DFT results

orthorhombic RaZnH4 (Pnma, orthorhombic) by r²SCAN -> volume 15.1 A^3/atom
KPdF5 (C2/c) by r²SCAN -> effective electron mass at 10° to the a* axis 0.90 m_e, me* at 10° from c 29 m_e, electron effective mass me* along the b direction 34 m_e